Relaxed structures from a DFT study of these cases:
- an O vacancy with added 2 H near the interface of HfO2 on Ge(001)
- an O vacancy near the interface of HfO2 on Ge(001)

They can include metastable forms and reference structures, such as a clean host or a free molecule. Learned potentials proposed many of the starting structures, and made any amorphous part.

A periodic cell (Ge88H6Hf37O85), relaxed in r2SCAN:
216
Lattice="11.3521 0 0 0 11.3521 0 -0.0988 -0.4446 27.7928" pbc="T T T"
Ge 0.298 2.429 0.478
Ge 5.825 7.936 0.523
Ge 11.07 8.741 0.462
Ge 2.616 0.052 0.617
Ge 5.075 3.21 0.641
Ge 3.253 4.971 0.631
Ge 8.109 5.503 0.551
Ge 8.763 11.26 0.704
Ge 9.788 7 1.685
Ge 7.048 9.766 1.724
Ge 4.17 1.364 1.936
Ge 1.419 4.067 1.938
Ge 4.152 6.864 1.933
Ge 6.886 4.062 2.042
Ge 1.274 9.876 1.974
Ge 10.054 1.375 2.083
Ge 11.254 5.579 3.157
Ge 8.449 8.39 3.249
Ge 5.629 11.204 3.196
Ge 2.74 8.386 3.267
Ge 2.739 2.655 3.444
Ge 8.454 2.722 3.362
Ge 5.591 5.572 3.455
Ge 11.326 11.23 3.517
Ge 7.034 1.232 4.697
Ge 9.879 4.203 4.709
Ge 1.319 6.947 4.662
Ge 4.204 9.816 4.675
Ge 4.168 4.11 4.801
Ge 7.047 7.024 4.758
Ge 9.828 9.771 4.766
Ge 1.381 1.29 4.897
Ge 5.634 2.677 6.134
Ge 2.735 5.558 6.131
Ge 11.283 8.349 6.127
Ge 5.611 8.429 6.146
Ge 11.276 2.762 6.177
Ge 8.468 5.604 6.155
Ge 2.829 11.202 6.199
Ge 8.423 11.211 6.158
Ge 9.847 1.304 7.549
Ge 7.046 4.136 7.527
Ge 4.165 6.986 7.525
Ge 1.356 9.769 7.539
Ge 4.239 1.294 7.602
Ge 1.36 4.164 7.594
Ge 9.888 6.979 7.611
Ge 7.025 9.825 7.601
Ge 11.285 -0.143 8.925
Ge 5.594 5.556 8.917
Ge 5.624 -0.124 9.029
Ge 2.809 2.744 8.986
Ge 8.47 2.753 8.963
Ge 11.299 5.551 9.02
Ge 2.752 8.369 8.971
Ge 8.485 8.44 9.008
Ge 1.353 1.279 10.307
Ge 7.022 6.979 10.311
Ge 7.064 1.341 10.368
Ge 9.916 4.107 10.43
Ge 4.208 4.194 10.427
Ge 1.339 6.991 10.432
Ge 4.158 9.783 10.379
Ge 9.921 9.849 10.467
Ge 2.725 -0.122 11.742
Ge 8.476 5.619 11.717
Ge 5.588 8.35 11.744
Ge 8.525 0.019 11.816
Ge 0.012 2.632 11.818
Ge 5.657 2.742 11.784
Ge 2.72 5.572 11.858
Ge -0.013 8.406 11.923
Ge 7.024 9.889 13.01
Ge 4.128 1.34 13.077
Ge 7.215 4.087 13.132
Ge 1.345 4.103 13.26
Ge 4.159 6.982 13.255
Ge 9.86 6.951 13.28
Ge 1.397 9.895 13.344
Ge 9.953 1.324 13.395
Ge 5.875 5.668 14.33
Ge 5.526 -0.135 14.358
H 9.848 9.745 14.392
Ge 10.825 5.069 14.473
Ge 8.233 8.395 14.473
Ge 2.813 2.669 14.608
Ge 9.087 3.305 14.565
Ge 3.171 8.784 14.623
O 6.791 7.242 14.698
Ge 10.924 10.835 14.758
O 4.407 10.051 15.199
H 6.315 0.581 15.466
H 1.919 1.729 15.479
O 4.101 3.365 15.525
H 11.247 5.337 15.905
O 5.945 5.297 16.069
O 3.118 5.735 16.191
O 8.076 8.837 16.203
O 8.704 3.074 16.272
O 2.681 8.505 16.258
O 10.935 10.843 16.512
O 8.553 5.99 16.683
Hf 6.713 7.192 16.852
O 0.187 7.843 16.924
Hf 4.19 4.45 17.276
O 5.037 8.053 17.258
O 4.414 0.732 17.428
Hf 1.983 6.846 17.384
O 2.237 10.716 17.411
O 8.286 0.569 17.539
O 5.898 3.068 17.482
Hf 7.595 4.249 17.5
Hf 4.222 9.858 17.465
O 2.474 3.212 17.794
O 6.232 10.404 17.773
O 0.398 5.61 17.917
Hf 6.343 1.176 18.03
Hf 0.525 9.624 17.951
Hf 2.569 1.203 18.125
Hf 9.976 6.808 18.107
Hf 8.299 9.921 18.101
O 5.998 5.647 18.395
O 7.731 7.794 18.54
O 9.993 8.833 18.511
Hf 9.791 1.59 18.644
O 0.546 1.346 18.698
O 2.99 5.553 18.742
O 10.526 3.568 18.925
O 2.001 8.279 18.857
O 8.064 2.736 18.999
O 8.487 5.293 18.996
Hf 1.098 4.1 19.091
O 9.796 -0.268 19.4
O 4.081 9.899 19.525
O 5.805 0.916 19.922
Hf 6.922 6.522 19.936
O 0.964 10.331 19.86
O 2.949 1.053 20.038
O 4.332 3.665 19.98
O 7.577 10.141 20.022
O 10.345 6.579 20.06
Hf 9.176 4.045 20.478
O 5.984 8.179 20.572
Hf 3.481 5.395 20.747
Hf 2.464 9.124 20.7
Hf 5.685 10.26 20.731
Hf 0.829 0.844 20.817
O 10.07 1.865 20.794
O 1.271 2.854 20.786
O 1.39 5.337 20.777
Hf 4.535 2.067 21.063
Hf 9.184 10.341 21.206
O 7.976 5.529 21.348
O 3.381 7.335 21.263
O 5.442 5.777 21.458
O 10.539 4.507 21.884
Hf 10.89 6.726 21.933
O 0.858 8.353 22.005
O 9.383 8.501 21.958
O 8.103 3.13 22.069
O 4.119 9.564 22.068
O 1.942 10.895 22.099
O 10.811 -0.21 22.205
O 5.372 0.346 22.357
O 8.21 0.252 22.442
Hf 5.109 7.734 22.389
Hf 1.063 3.989 22.493
O 3.099 4.458 22.537
O 3.223 1.802 22.58
O 5.389 3.17 22.681
Hf 6.805 4.592 22.729
Hf 9.537 1.866 22.811
O 6.728 9.299 22.756
O 0.27 2.092 23.217
Hf 3.557 -0.086 23.393
O 0.832 5.872 23.427
O 6.723 6.761 23.396
Hf 0.597 9.825 23.378
O 9.533 6.456 23.485
Hf 8.314 8.16 23.75
Hf 6.69 -0.223 23.928
Hf 3.792 3.278 24.038
O 4.548 7.505 24.332
O 2.408 9.757 24.284
O 9.461 3.371 24.444
O 10.33 9.025 24.416
O 1.749 3.694 24.576
O 9.425 0.905 24.663
O 7.265 4.66 24.686
O 4.934 10.47 24.724
O 6.858 1.56 24.937
O 0.331 -0.178 25.047
O 2.953 1.396 24.968
O 4.708 4.773 25.002
O 7.985 9.885 24.957
Hf 0.981 1.753 25.13
Hf 9.248 5.366 25.13
Hf 5.988 6.301 25.324
Hf 1.411 5.717 25.392
O 8.064 7.024 25.547
Hf 3.598 8.822 25.619
Hf 9.794 10.542 25.623
Hf 8.437 2.28 25.816
O 2.161 7.476 25.834
O 10.96 5.677 26.093
O 10.984 2.337 26.628
O 5.193 7.823 26.68
O 2.44 4.787 26.884
H 0.292 7.934 26.943
O 8.572 0.494 27.04
H 5.462 2.36 27.033
O 8.561 4.095 26.959
O 3.297 9.958 27.244
O 1.443 0.836 27.6
O 6.629 6.026 27.627
O 9.877 9.688 27.612

A periodic cell (Ge88H6Hf37O85), relaxed in r2SCAN:
216
Lattice="11.3521 0 0 0 11.3521 0 -0.0988 -0.4446 27.7928" pbc="T T T"
Ge 0.296 2.411 0.492
Ge 8.122 5.489 0.535
Ge 5.843 7.913 0.518
Ge 11.092 8.704 0.475
Ge 2.598 0.036 0.628
Ge 5.075 3.188 0.618
Ge 3.254 4.943 0.6
Ge 8.793 11.212 0.701
Ge 9.795 6.98 1.69
Ge 7.054 9.751 1.718
Ge 4.169 1.352 1.925
Ge 1.423 4.064 1.929
Ge 4.146 6.846 1.905
Ge 6.887 4.044 2.018
Ge 1.271 9.861 1.988
Ge 10.049 1.355 2.085
Ge 11.259 5.568 3.16
Ge 8.454 8.38 3.245
Ge 5.632 11.197 3.188
Ge 2.748 8.371 3.263
Ge 2.745 2.651 3.433
Ge 8.449 2.71 3.354
Ge 5.588 5.556 3.433
Ge 11.329 11.222 3.523
Ge 7.031 1.227 4.696
Ge 9.878 4.193 4.702
Ge 1.322 6.94 4.664
Ge 7.043 7.012 4.738
Ge 4.207 9.81 4.667
Ge 4.165 4.106 4.798
Ge 9.83 9.766 4.765
Ge 1.384 1.293 4.887
Ge 5.632 2.676 6.135
Ge 2.733 5.554 6.138
Ge 8.47 5.605 6.142
Ge 11.285 8.347 6.128
Ge 5.614 8.418 6.131
Ge 11.283 2.764 6.17
Ge 2.831 11.207 6.187
Ge 8.431 11.212 6.154
Ge 9.854 1.316 7.544
Ge 7.043 4.15 7.518
Ge 4.166 6.989 7.522
Ge 1.358 9.78 7.529
Ge 4.235 1.292 7.601
Ge 1.349 4.166 7.604
Ge 9.885 6.979 7.609
Ge 7.036 9.811 7.577
Ge 11.286 -0.136 8.921
Ge 8.479 2.781 8.947
Ge 5.596 5.568 8.922
Ge 5.638 -0.142 8.996
Ge 2.809 2.752 8.988
Ge 11.288 5.561 9.037
Ge 2.757 8.386 8.96
Ge 8.485 8.44 9.008
Ge 1.353 1.287 10.304
Ge 7.079 1.334 10.306
Ge 7.016 6.994 10.33
Ge 4.207 4.21 10.43
Ge 1.339 7.024 10.423
Ge 4.197 9.771 10.37
Ge 9.878 4.144 10.462
Ge 9.91 9.862 10.464
Ge 2.76 -0.135 11.696
Ge 5.702 2.732 11.721
Ge 8.538 0.07 11.794
Ge -0.033 2.629 11.796
Ge 8.426 5.654 11.791
Ge 5.603 8.351 11.796
Ge 2.755 5.659 11.854
Ge -0.008 8.445 11.922
Ge 4.16 1.349 13.016
Ge 7.019 9.973 12.999
Ge 7.166 4.072 13.174
Ge 1.303 4.17 13.155
Ge 9.861 7.016 13.305
Ge 1.406 9.966 13.301
Ge 10.03 1.235 13.412
Ge 4.227 6.981 13.364
Ge 5.474 -0.128 14.386
Ge 2.934 2.879 14.424
Ge 5.402 5.12 14.448
Ge 9.093 3.244 14.527
Ge 10.794 5.074 14.45
Ge 8.169 8.447 14.453
O 6.774 7.368 14.679
Ge 3.122 8.797 14.664
Ge 0.461 0.253 14.936
O 4.295 3.815 15.141
O 4.323 10.101 15.249
H 6.249 0.564 15.524
H 2.334 2.139 15.624
H 10.899 9.41 15.658
H 11.258 5.331 15.875
O 5.98 5.334 16.13
O 10.96 10.29 16.057
O 8.152 8.942 16.218
O 8.728 3.094 16.281
O 3.075 5.815 16.327
O 2.583 8.543 16.322
O 8.54 6.021 16.68
Hf 6.716 7.241 16.712
O -0.032 7.895 17.08
O 5.088 8.184 17.19
O 4.354 0.689 17.431
Hf 7.538 4.253 17.409
O 8.11 0.626 17.528
O 5.778 3.111 17.451
Hf 4.183 4.623 17.468
Hf 1.854 6.906 17.467
Hf 4.136 9.887 17.545
O 2.074 10.73 17.578
O 2.579 3.306 17.814
O 0.313 5.61 17.961
Hf 2.48 1.27 18.104
Hf 6.267 1.252 18.084
Hf 0.354 9.685 18.069
Hf 8.2 9.949 18.078
Hf 9.852 6.783 18.218
O 6.184 10.412 18.173
O 0.494 1.695 18.342
O 5.764 5.711 18.443
O 7.724 7.82 18.486
O 10.048 10.958 18.543
Hf 9.749 1.652 18.594
O 2.902 5.674 18.831
O 8.281 5.33 18.94
O 1.834 8.363 18.947
O 7.988 2.777 18.964
O 10.409 3.599 19.036
Hf 1.02 4.043 19.061
O 10.012 8.693 19.097
O 4.035 9.92 19.576
Hf 6.792 6.566 19.886
O 5.771 1.001 19.98
O 2.823 1.056 20.023
O 4.225 3.71 20.025
O 10.163 6.211 20.142
O 7.917 10.31 20.119
O 0.637 10.424 20.061
Hf 9.079 4.22 20.472
O 5.994 8.264 20.523
O 10.093 1.32 20.652
Hf 9.83 10.075 20.739
Hf 5.848 10.309 20.698
O 1.181 2.87 20.761
O 1.279 5.336 20.817
Hf 3.383 5.439 20.825
Hf 2.473 9.167 20.763
Hf 0.908 0.895 21.133
Hf 4.449 2.081 21.097
O 7.824 5.593 21.325
O 3.333 7.403 21.293
O 5.346 5.835 21.472
Hf 10.893 6.665 21.935
O 9.447 8.454 21.888
O 8.063 3.143 21.985
O 10.448 4.361 21.951
O 0.816 8.308 21.968
O 4.167 9.617 22.046
O 1.956 10.799 22.165
O 5.337 0.391 22.376
Hf 5.119 7.807 22.4
O 10.786 10.944 22.36
O 8.132 0.331 22.548
O 3.084 1.771 22.547
Hf 0.971 3.955 22.507
O 3.012 4.457 22.576
Hf 9.422 1.752 22.733
O 5.293 3.159 22.7
Hf 6.73 4.583 22.708
O 6.697 9.314 22.72
O 0.292 1.926 23.053
Hf 3.574 -0.12 23.439
O 0.775 5.845 23.441
O 9.504 6.426 23.424
O 6.715 6.788 23.362
Hf 0.594 9.676 23.47
Hf 8.331 8.183 23.655
Hf 6.715 -0.184 23.905
Hf 3.698 3.281 24.067
O 4.544 7.5 24.315
O 2.461 9.663 24.265
O 9.482 3.366 24.414
O 10.33 8.902 24.467
O 1.61 3.627 24.563
O 7.244 4.674 24.628
O 9.653 0.932 24.684
O 4.924 10.469 24.757
O 2.859 1.373 24.948
O 8.018 9.892 24.889
O 7 1.539 24.976
O 4.68 4.764 24.959
O 0.395 -0.327 25.117
Hf 0.856 1.657 25.082
Hf 9.223 5.362 25.089
Hf 5.999 6.311 25.289
Hf 1.371 5.682 25.409
O 8.049 7.031 25.487
Hf 9.798 10.486 25.62
Hf 3.608 8.791 25.65
Hf 8.588 2.255 25.846
O 2.16 7.427 25.832
O 10.92 5.677 26.091
O 10.949 2.303 26.64
O 5.212 7.804 26.671
O 2.439 4.705 26.835
O 8.564 4.099 26.923
O 8.633 0.424 27.019
H 5.451 2.341 27.006
H 0.345 7.892 26.975
O 3.264 9.933 27.251
O 1.419 0.811 27.607
O 6.653 6.017 27.605
O 9.89 9.627 27.605

A periodic cell (Ge88H6Hf37O85), relaxed in r2SCAN:
216
Lattice="11.3521 0 0 0 11.3521 0 -0.0988 -0.4446 27.7928" pbc="T T T"
Ge 11.086 8.841 0.411
Ge 0.396 2.493 0.482
Ge 8.185 5.54 0.521
Ge 5.883 7.974 0.495
Ge 2.702 0.078 0.589
Ge 8.754 0.023 0.667
Ge 5.158 3.269 0.655
Ge 3.338 5.033 0.673
Ge 9.854 7.061 1.649
Ge 7.098 9.823 1.706
Ge 4.245 1.406 1.922
Ge 1.319 9.937 1.941
Ge 10.11 1.438 2.047
Ge 1.501 4.119 1.959
Ge 6.969 4.131 2.047
Ge 4.234 6.928 1.953
Ge 11.323 5.648 3.145
Ge 8.517 8.45 3.225
Ge 5.697 11.255 3.197
Ge 2.795 8.453 3.251
Ge 2.827 2.705 3.445
Ge 8.533 2.785 3.355
Ge 0.03 -0.054 3.49
Ge 5.674 5.635 3.465
Ge 7.112 1.293 4.69
Ge 9.95 4.27 4.703
Ge 1.388 7.012 4.659
Ge 9.896 9.834 4.75
Ge 4.258 9.879 4.669
Ge 4.248 4.17 4.804
Ge 7.123 7.092 4.756
Ge 1.446 1.351 4.883
Ge 5.711 2.734 6.135
Ge 2.811 5.625 6.129
Ge -0.001 8.419 6.123
Ge 5.676 8.493 6.137
Ge 2.888 -0.087 6.195
Ge 8.507 -0.074 6.155
Ge 0.004 2.835 6.169
Ge 8.541 5.668 6.153
Ge 9.944 1.369 7.549
Ge 7.122 4.195 7.527
Ge 4.234 7.058 7.534
Ge 1.421 9.838 7.548
Ge 4.305 1.353 7.596
Ge 1.433 4.24 7.596
Ge 9.956 7.047 7.604
Ge 7.094 9.891 7.584
Ge 5.666 5.618 8.915
Ge 0.015 -0.076 8.958
Ge 5.698 -0.065 9.018
Ge 2.869 2.798 8.979
Ge 8.569 2.822 8.955
Ge 0.024 5.641 9.024
Ge 2.823 8.454 8.987
Ge 8.552 8.51 8.993
Ge 7.174 1.379 10.332
Ge 7.095 7.054 10.302
Ge 1.441 1.346 10.351
Ge 4.266 4.247 10.405
Ge 10.005 4.185 10.433
Ge 4.229 9.874 10.404
Ge 1.388 7.101 10.455
Ge 9.972 9.907 10.477
Ge 5.794 2.813 11.702
Ge 8.582 5.732 11.707
Ge 5.653 8.408 11.741
Ge 2.844 -0.012 11.818
Ge 8.574 0.051 11.843
Ge 0.066 2.688 11.844
Ge 2.769 5.64 11.819
Ge 0.04 8.526 11.984
Ge 7.318 4.155 13.047
Ge 4.366 1.455 13.097
Ge 7.083 9.917 13.059
Ge 4.208 7.021 13.209
Ge 1.398 4.21 13.251
Ge 9.944 7.024 13.345
Ge 10.01 1.324 13.415
Ge 1.433 10.039 13.418
H 1.773 1.435 14.27
Ge 5.912 5.651 14.253
Ge 5.552 -0.167 14.436
Ge 2.762 2.6 14.483
Ge 9.098 3.31 14.532
Ge 10.85 5.084 14.501
Ge 8.219 8.366 14.534
Ge 3.159 8.775 14.598
O 6.792 7.222 14.663
Ge -0.013 -0.034 15.073
O 4.36 10.052 15.211
H 6.336 0.454 15.608
H 0.712 1.103 15.841
H 11.283 5.316 15.936
O 5.902 5.174 15.959
O 3.176 2.62 16.187
O 8.586 3.028 16.203
O 2.622 8.395 16.203
O 7.953 8.793 16.242
O 3.022 5.513 16.355
O 10.591 10.458 16.403
O 8.478 5.918 16.655
Hf 6.577 7.096 16.819
O 0.059 7.799 16.993
O 4.962 8.053 17.159
O 4.315 0.515 17.417
O 5.696 2.978 17.437
Hf 7.429 4.152 17.427
Hf 1.862 6.831 17.402
O 2.023 10.645 17.409
O 8.12 0.458 17.531
Hf 4.003 9.782 17.515
Hf 3.93 4.301 17.594
Hf 2.427 1.261 17.843
O 0.281 5.556 17.889
Hf 6.224 1.077 17.988
Hf 0.244 9.598 18.048
Hf 9.845 6.627 18.129
Hf 8.189 9.777 18.143
O 2.197 3.285 18.249
O 6.102 10.265 18.157
O 5.802 5.571 18.33
O 7.553 7.687 18.514
O 0.447 1.16 18.601
Hf 9.702 1.481 18.604
O 9.848 8.538 18.73
O 7.957 2.67 18.93
O 8.287 5.213 18.937
O 2.824 5.64 18.902
O 1.89 8.266 18.858
O 10.408 3.432 18.967
O 9.83 10.832 19.031
Hf 0.843 4.243 19.335
O 3.917 9.854 19.535
O 2.867 1.077 19.827
O 5.739 0.938 19.88
O 4.275 3.712 19.91
Hf 6.743 6.415 19.895
O 0.738 10.191 19.992
O 10.248 6.061 20.139
O 7.666 10.114 20.128
Hf 9.035 4.017 20.452
O 5.91 8.128 20.508
Hf 5.68 10.209 20.556
Hf 0.93 0.795 20.717
O 10.005 1.422 20.673
Hf 2.409 9.068 20.734
O 1.199 2.822 20.854
Hf 3.394 5.391 20.863
Hf 4.438 2.051 20.959
O 1.243 5.41 21.025
Hf 9.409 10.389 21.074
O 7.836 5.452 21.312
O 3.32 7.314 21.349
O 5.352 5.75 21.48
O 10.429 3.978 21.925
Hf 10.95 6.679 21.932
O 9.471 8.542 21.909
O 8.031 3.026 22.037
O 4.151 9.53 22.023
O 1.99 10.809 22.023
O 0.845 8.282 22.099
O 5.393 0.302 22.241
O 10.897 -0.183 22.325
O 8.304 0.161 22.397
Hf 5.138 7.734 22.402
O 3.19 1.733 22.512
O 5.332 3.131 22.565
Hf 1.003 3.863 22.636
O 3.03 4.368 22.564
O 6.726 9.192 22.746
Hf 9.622 1.874 22.771
Hf 6.763 4.506 22.75
Hf 3.61 -0.144 23.312
O 0.309 2.032 23.393
O 9.513 6.408 23.371
O 6.735 6.676 23.387
Hf 0.585 9.823 23.439
O 0.64 5.71 23.524
Hf 8.348 8.165 23.669
Hf 6.743 -0.233 23.781
Hf 3.833 3.19 24.024
O 4.564 7.461 24.331
O 2.417 9.812 24.297
O 9.49 3.381 24.42
O 10.305 9.031 24.43
O 9.302 0.956 24.628
O 4.97 10.401 24.637
O 1.833 3.658 24.681
O 7.327 4.543 24.718
O 6.714 1.578 24.787
O 3.08 1.363 24.943
O 4.804 4.71 24.893
O 7.955 9.867 24.91
O 0.287 -0.183 25.121
Hf 9.325 5.359 25.083
Hf 1.102 1.688 25.245
Hf 6.037 6.276 25.306
Hf 1.419 5.703 25.451
O 8.101 6.984 25.48
Hf 3.645 8.836 25.574
Hf 9.712 10.601 25.59
Hf 8.252 2.385 25.672
O 2.153 7.498 25.718
O 10.967 5.715 26.161
O 11.14 2.444 26.645
O 5.221 7.808 26.653
O 8.603 4.109 26.943
O 2.545 4.926 26.932
H 0.302 8.053 26.881
O 8.5 0.585 26.994
H 5.545 2.442 27.036
O 3.36 9.95 27.229
O 1.556 0.896 27.572
O 6.689 6.057 27.615
O 9.86 9.778 27.587

A periodic cell (Ge88H6Hf37O85), relaxed in r2SCAN:
216
Lattice="11.3521 0 0 0 11.3521 0 -0.0988 -0.4446 27.7928" pbc="T T T"
Ge 11.086 8.842 0.41
Ge 0.397 2.494 0.482
Ge 8.185 5.541 0.521
Ge 5.883 7.974 0.495
Ge 2.703 0.078 0.589
Ge 8.754 0.024 0.667
Ge 5.159 3.27 0.655
Ge 3.339 5.033 0.673
Ge 9.855 7.061 1.649
Ge 7.098 9.824 1.706
Ge 4.245 1.407 1.922
Ge 1.319 9.937 1.941
Ge 10.11 1.439 2.047
Ge 1.502 4.119 1.959
Ge 6.969 4.131 2.048
Ge 4.235 6.928 1.953
Ge 11.324 5.649 3.145
Ge 8.517 8.45 3.225
Ge 5.697 11.256 3.197
Ge 2.795 8.454 3.251
Ge 2.827 2.706 3.445
Ge 8.533 2.786 3.355
Ge 0.031 -0.054 3.49
Ge 5.674 5.635 3.465
Ge 7.113 1.293 4.691
Ge 9.951 4.27 4.703
Ge 1.389 7.012 4.659
Ge 9.897 9.834 4.75
Ge 4.258 9.879 4.669
Ge 4.249 4.171 4.804
Ge 7.124 7.093 4.756
Ge 1.447 1.351 4.883
Ge 5.711 2.735 6.135
Ge 2.811 5.626 6.129
Ge 0 8.419 6.123
Ge 5.676 8.494 6.138
Ge 2.888 -0.087 6.196
Ge 8.507 -0.073 6.155
Ge 0.005 2.836 6.169
Ge 8.541 5.669 6.153
Ge 9.945 1.37 7.549
Ge 7.123 4.196 7.527
Ge 4.235 7.059 7.534
Ge 1.421 9.839 7.548
Ge 4.306 1.353 7.596
Ge 1.434 4.24 7.596
Ge 9.957 7.047 7.604
Ge 7.095 9.891 7.584
Ge 5.667 5.619 8.915
Ge 0.015 -0.075 8.958
Ge 5.698 -0.064 9.018
Ge 2.87 2.798 8.979
Ge 8.57 2.823 8.955
Ge 0.024 5.641 9.024
Ge 2.823 8.454 8.987
Ge 8.553 8.511 8.994
Ge 7.175 1.38 10.333
Ge 7.095 7.054 10.302
Ge 1.442 1.346 10.351
Ge 4.267 4.248 10.405
Ge 10.006 4.186 10.433
Ge 4.23 9.875 10.404
Ge 1.389 7.102 10.454
Ge 9.973 9.908 10.478
Ge 5.794 2.814 11.702
Ge 8.582 5.733 11.707
Ge 5.654 8.409 11.741
Ge 2.844 -0.011 11.818
Ge 8.576 0.052 11.844
Ge 0.067 2.69 11.844
Ge 2.77 5.641 11.819
Ge 0.041 8.527 11.984
Ge 7.319 4.155 13.046
Ge 4.366 1.456 13.097
Ge 7.083 9.918 13.06
Ge 4.209 7.022 13.209
Ge 1.398 4.212 13.251
Ge 9.945 7.025 13.345
Ge 10.012 1.325 13.416
Ge 1.433 10.039 13.418
H 1.769 1.438 14.267
Ge 5.913 5.651 14.252
Ge 5.553 -0.166 14.437
Ge 2.76 2.601 14.481
Ge 9.098 3.311 14.532
Ge 10.85 5.085 14.501
Ge 8.219 8.367 14.535
Ge 3.16 8.775 14.598
O 6.793 7.222 14.663
Ge -0.01 -0.033 15.073
O 4.36 10.053 15.212
H 6.337 0.455 15.609
H 0.72 1.101 15.841
H 11.283 5.318 15.936
O 5.902 5.174 15.959
O 3.174 2.619 16.186
O 8.586 3.028 16.203
O 2.622 8.395 16.203
O 7.953 8.793 16.243
O 3.022 5.513 16.355
O 10.592 10.459 16.403
O 8.478 5.919 16.655
Hf 6.577 7.096 16.819
O 0.059 7.799 16.992
O 4.962 8.053 17.159
O 4.314 0.516 17.417
O 5.696 2.978 17.436
Hf 7.429 4.153 17.427
Hf 1.862 6.832 17.402
O 2.023 10.644 17.409
O 8.12 0.458 17.531
Hf 4.003 9.783 17.515
Hf 3.93 4.301 17.594
Hf 2.426 1.26 17.842
O 0.281 5.556 17.89
Hf 6.224 1.078 17.988
Hf 0.244 9.598 18.048
Hf 9.845 6.627 18.129
Hf 8.189 9.778 18.144
O 2.197 3.285 18.249
O 6.102 10.265 18.157
O 5.801 5.572 18.33
O 7.553 7.687 18.515
O 0.446 1.16 18.6
Hf 9.701 1.481 18.604
O 9.848 8.538 18.729
O 7.956 2.67 18.93
O 8.287 5.213 18.937
O 2.824 5.64 18.902
O 1.889 8.265 18.858
O 10.408 3.432 18.967
O 9.83 10.833 19.032
Hf 0.843 4.243 19.335
O 3.917 9.854 19.535
O 2.866 1.077 19.827
O 5.738 0.938 19.881
O 4.274 3.712 19.91
Hf 6.742 6.415 19.895
O 0.738 10.191 19.992
O 10.247 6.061 20.139
O 7.666 10.114 20.128
Hf 9.035 4.018 20.452
O 5.909 8.128 20.508
Hf 5.68 10.209 20.556
Hf 0.93 0.795 20.717
O 10.004 1.423 20.673
Hf 2.409 9.068 20.734
O 1.198 2.822 20.854
Hf 3.393 5.392 20.863
Hf 4.438 2.052 20.958
O 1.243 5.41 21.025
Hf 9.409 10.389 21.075
O 7.836 5.453 21.313
O 3.32 7.314 21.35
O 5.352 5.75 21.48
O 10.429 3.978 21.925
Hf 10.949 6.679 21.932
O 9.47 8.542 21.909
O 8.03 3.026 22.037
O 4.151 9.53 22.023
O 1.99 10.809 22.023
O 0.844 8.282 22.099
O 5.393 0.302 22.242
O 10.897 -0.183 22.325
O 8.304 0.162 22.398
Hf 5.137 7.734 22.402
O 3.189 1.733 22.512
O 5.332 3.131 22.565
Hf 1.003 3.863 22.636
O 3.03 4.368 22.564
O 6.725 9.192 22.746
Hf 9.622 1.874 22.771
Hf 6.763 4.506 22.75
Hf 3.609 -0.144 23.312
O 0.308 2.032 23.393
O 9.513 6.408 23.371
O 6.735 6.676 23.387
Hf 0.585 9.823 23.439
O 0.64 5.71 23.524
Hf 8.347 8.165 23.669
Hf 6.742 -0.233 23.781
Hf 3.833 3.19 24.024
O 4.563 7.461 24.331
O 2.417 9.812 24.297
O 9.49 3.381 24.421
O 10.304 9.031 24.43
O 9.302 0.957 24.628
O 4.969 10.401 24.638
O 1.833 3.659 24.681
O 7.327 4.543 24.718
O 6.714 1.578 24.787
O 3.08 1.363 24.943
O 4.804 4.71 24.893
O 7.954 9.867 24.91
O 0.287 -0.183 25.121
Hf 9.325 5.36 25.083
Hf 1.102 1.688 25.245
Hf 6.036 6.276 25.306
Hf 1.419 5.703 25.451
O 8.1 6.984 25.48
Hf 3.644 8.835 25.574
Hf 9.711 10.601 25.59
Hf 8.251 2.386 25.672
O 2.152 7.498 25.718
O 10.966 5.715 26.161
O 11.141 2.445 26.645
O 5.221 7.808 26.653
O 8.602 4.11 26.943
O 2.545 4.926 26.932
H 0.302 8.054 26.881
O 8.5 0.585 26.995
H 5.546 2.442 27.037
O 3.36 9.949 27.23
O 1.557 0.896 27.572
O 6.689 6.057 27.616
O 9.86 9.778 27.587
